Simulation summary

Formula, Symmetry, System, Theory, Binding energy (BE) of one additional Ar atom [eV], Volume occupied by a single inserted Ar atom [Å^3], Ar-induced change in net cell magnetic moment (one atom added) [Bohr magnetons]
Co2AlSi2, P-3m1, interstitial Ar, r2SCAN, -9.13, 20.8, 0.00